DFT results

low-density a-InGaZnO4 model with ρ = 4.75 g·cm⁻³, O atom (bonded to 1 In and 2 Zn; 2.84 Å from the defect) at an O vacancy holding one H (charge -1; as H on metal; the missing O was bonded to 1 Ga and 2 Zn; nearest metals Ga at 1.8 Å, Zn at 2.3 Å, Zn at 2.7 Å, In at 3.1 Å and Ga at 3.8 Å); r2SCAN (remark: such values missed their lab check; a learned potential made the glass; metals trap two of the electrons, and in HSE06 such forms are almost never as stable as charge +1); ¹⁷O quadrupolar coupling constant C_Q: 5.42 MHz; asymmetry parameter of the nuclear quadrupole interaction: 0.36